Computed values

Ti2SnC MAX phase (space group P63/mmc), (10-11) surface by r2SCAN -> E_surf 1.8 J/m^2
(0001) InBi3Se6 surface (space group R3m) by r2SCAN+rVV10 -> E_surf 0.1 J/m^2
(001) Y3GeSe2 surface (space group Immm) by r2SCAN -> E_surf 0.9 J/m^2
KReO4 (space group I41/a), (001) surface by r2SCAN -> E_surf 0.2 J/m^2
(11-20) Ga4CdSb4Se surface (space group R3m) by r2SCAN+rVV10 -> E_surf 0.6 J/m^2
(111) Mn23Lu6 surface (space group Fm-3m) by r2SCAN -> E_surf 1.7 J/m^2
(130) TaTiSi surface (space group Fddd) by r2SCAN -> E_surf 2.6 J/m^2
(102) SnEuI4 surface (space group P21) by r2SCAN (remark: perhaps lowered by a distortion) -> E_surf 0.1 J/m^2
SrCaSi (space group Pnma), (102) surface by r2SCAN -> E_surf 0.8 J/m^2
(01-14) Cd3Te2Se surface (space group P3m1) by r2SCAN+rVV10 -> E_surf 0.4 J/m^2
(211) CoFe2B2 surface (space group P4/mbm) by r2SCAN -> E_surf 2.7 J/m^2
(100) PtCaSb surface (space group Pnma) by r2SCAN+rVV10 -> E_surf 1.1 J/m^2
(310) Ni4Ag3LaO12 surface (space group Im-3) by r2SCAN -> E_surf 1.5 J/m^2
Ru2TiGe (space group Fm-3m), (311) surface by r2SCAN -> E_surf 2.9 J/m^2
(1-11) Fe3MnBi4O12 surface (space group P1) by r2SCAN -> E_surf 0.8 J/m^2
(001) β-V2O5 surface by r2SCAN+rVV10 -> E_surf 0.2 J/m^2
(311) GaAs surface by r2SCAN -> E_surf 0.9 J/m^2; vs experimental value: GaAs (F-43m): surface energy = 0.76 J/m² ((110) face, fracture surface energy)
Fe6CoAl (space group P4/mmm), (111) surface by r2SCAN -> E_surf 2.5 J/m^2
(112) AlInZnO4 surface (space group Cmcm) by r2SCAN -> E_surf 1.2 J/m^2
Ti3MoRh (space group I4mm), (105) surface by r2SCAN -> E_surf 2.2 J/m^2
BaSrTi2O6 (space group P4/mmm), (100) surface by r2SCAN+U -> E_surf 1.2 J/m^2
(170) Nb2B3 surface (space group Cmcm) by r2SCAN -> E_surf 2.7 J/m^2
(111) half-Heusler RhZrSb surface by r2SCAN (remark: may be polar) -> E_surf 1.9 J/m^2
Fe4Ti2O9 (space group Cc), (100) surface by r2SCAN -> E_surf 1.2 J/m^2